At the hybrid DFT (HSE06) level, the Ti_Si defect in Si-I (neutral) (remark: from a small supercell, whose images affect the defect strongly) shows a Ti-Si bond length (4 nearest Si atoms) of 2.49 angstrom and a Ti–Si stretching force constant for the 4 nearest Si neighbors of 8.2 eV/Å².